- monoclinic BiSe$_{6}$Sn$_{5}$ (100) surface (space group P2$_{1}$/m): optB86b-vdW surface energy 0.32 J/m²